Formula, Space group, Method, Result
NaLi2VSi4O12, #4, r²SCAN, elongation of the equilibrium shape 1.11
Ta4GaC3, #194, r²SCAN, elongation of the equilibrium shape 1.09; flatness of the equilibrium shape 1; share of the equilibrium shape on its main form of face 38 %; mean surface energy of the equilibrium shape 2.44 J/m²; formation energy of a 5 nm particle -0.413 eV per atom; sphericity of the equilibrium shape 0.94